DFT results

Q: What does DD-PBE0 give for the O-site F dopant in a-InGaZnO4 (on the oxygen site formerly bound to gallium at 1.89 Å, zinc at 2.07 and 2.15 Å and indium at 2.13 Å, Fermi energy at the conduction band edge, with respect to ½F2 and ½O2) (remark: a learned potential made the glass; not checked against measurements; one site in one model; includes a lasting rearrangement of the glass)?
A: The E_form, charge state -1 is -0.19 eV.

Task: estimate the r2SCAN + one-dimensional multiphonon theory with HSE06 coupling result for a missing hafnium atom in monoclinic HfO2 (spin magnetic moments of 0 and 1 μB in charge states -2 and -3, respectively, metastable in charge state -3) (remark: one charge is never the lowest (negative U); one vibration describes it poorly; from an extrapolated curve; such values missed their lab check badly, and real capture can be far faster).
Answer: electron trapping cross-section at 300 K, direct multiphonon mechanism, trap charge -2 before capture 3e-20 cm²